W2TaGeSi5 (Cm, no. 8) was studied in MACE-MPA-0 (machine-learned potential), where its formation energy equals -0.3 eV/atom.
PbMnI4 (R-3m, no. 166) was studied in DFT (LDA), where its formation energy equals -0.8 eV/atom.